β-Si3N4 [P63/m, No. 176], Si_N-V_N associate, charge +1, spin 1/2, on the N site with 3 Si at a mean 1.73 Å and the N site with 3 Si at a mean 1.74 Å, about C1 symmetry, nucleus: N with 3 Si at 1.71 to 1.73 Å, 1.73 Å from the atom with the most spin | DFT-HSE06 | net p spin on the atom (in its PAW sphere): 0.028 electrons
baddeleyite-type HfO2, Si_Hf-V_O associate, charge +1, spin 1/2, on the O site with 3 Hf at a mean 2.08 Å, about C1 symmetry, nucleus: O with 3 Hf at 2.04 to 2.11 Å, 3.53 Å from the atom with the most spin | DFT-HSE06 (remark: this charge is never the stable one) | net p spin on the atom (in its PAW sphere): 0.017 electrons
anatase TiO2, Al_Ti-V_O associate, charge +2, spin 1/2, about C1 symmetry, nucleus: O with 3 Ti at 2.05 to 2.23 Å, with the most spin | DFT-HSE06 (remark: the defect's images may have set the spin's place) | net p spin on the atom (in its PAW sphere): 0.701 electrons
alpha-quartz SiO2 [P3221, No. 154], O_i-O_i associate, charge +1, spin 1/2, about C2 symmetry, nucleus: O with 1 O at 1.16 Å, part of the defect and with the most spin, mean of 2 alike | DFT-HSE06 | net p spin on the atom (in its PAW sphere): 0.429 electrons
monoclinic ZrO2 [P21/c], Mg on Zr's site, charge -1, spin 1/2, about C1 symmetry, nucleus: O with 2 Zr at 1.97 to 2.09 Å and 1 Mg at 2.02 Å, 2.81 Å from the atom with the most spin | DFT-HSE06 (remark: this charge is never the stable one) | net p spin on the atom (in its PAW sphere): 0.013 electrons
rutile SnO2 [P42/mnm, No. 136], Al_Sn-V_O associate, charge +2, spin 1/2, about Cs symmetry, nucleus: O with 1 Al at 2.03 Å and 2 Sn at 2.24 to 2.26 Å, with the most spin | DFT-HSE06 | net p spin on the atom (in its PAW sphere): 0.700 electrons
corundum (Al2O3), Sn_Al, charge 0, spin 1/2, about C3 symmetry, nucleus: O with 3 Al at 1.85 to 1.97 Å and 1 Sn at 2.21 Å, 2.21 Å from the atom with the most spin, mean of 3 alike | DFT-HSE06 (remark: this charge is never the stable one) | net p spin on the atom (in its PAW sphere): 0.024 electrons
monoclinic ZrHfO4 [Pc, No. 7], O_i-O_i associate, polar orthorhombic phase, Hf and Zr in alternate (001) planes, charge +1, spin 1/2, about C1 symmetry, nucleus: O with 1 O at 1.43 Å, 2 Hf at 2.08 to 2.15 Å and 1 Zr at 2.74 Å, part of the defect, 3.2 Å from the atom with the most spin | DFT-HSE06 (remark: this charge is never the stable one) | net p spin on the atom (in its PAW sphere): 0.025 electrons
ZnO, V_Zn-H_i associate, charge 0, spin 1/2, about C1 symmetry, nucleus: O with 4 Zn at 1.96 to 1.99 Å, 3.03 Å from the atom with the most spin | DFT-HSE06 | net p spin on the atom (in its PAW sphere): 0.027 electrons
GaN, N_i, charge 0, spin 1/2, about Cs symmetry, nucleus: N with 1 N at 1.34 Å and 2 Ga at 1.88 to 1.90 Å, part of the defect and with the most spin | DFT-HSE06 | net p spin on the atom (in its PAW sphere): 0.414 electrons
monoclinic ZnGaInO4 [P2/m, No. 10], vanadium substituting for Ga, Ga and Zn ordered in rows, charge +1, spin 1/2, about Cs symmetry, nucleus: O with 1 V at 1.71 Å and 2 Zn at 2.05 Å, 1.71 Å from the atom with the most spin | DFT-HSE06 | net p spin on the atom (in its PAW sphere): -0.049 electrons
orthorhombic Si2N2O [Cmc21, No. 36], Zn_Si, charge 0, spin 1, about C1 symmetry, nucleus: N with 2 Si at 1.73 to 1.74 Å and 1 Zn at 1.99 Å, with the most spin, mean of 2 alike | DFT-HSE06 | net p spin on the atom (in its PAW sphere): 0.510 electrons
MgO, N_O, charge +1, spin 1, about D3d symmetry, nucleus: O with 6 Mg at 2.10 to 2.15 Å, 2.92 Å from the atom with the most spin, mean of 6 alike | DFT-HSE06 | net p spin on the atom (in its PAW sphere): 0.048 electrons
quartz-type GeO2, V_O-V_O associate, charge +1, spin 1/2, about C1 symmetry, nucleus: O with 2 Ge at 1.73 to 1.76 Å, 3.47 Å from the atom with the most spin | DFT-HSE06 (remark: this charge is never the stable one) | net p spin on the atom (in its PAW sphere): 0.036 electrons
wurtzite AlN [P63mc], Mg on Al's site, charge 0, spin 1/2, about C3v symmetry, nucleus: N with 4 Al at 1.89 to 1.90 Å, 2.9 Å from the atom with the most spin, mean of 3 alike | DFT-HSE06 | net p spin on the atom (in its PAW sphere): 0.040 electrons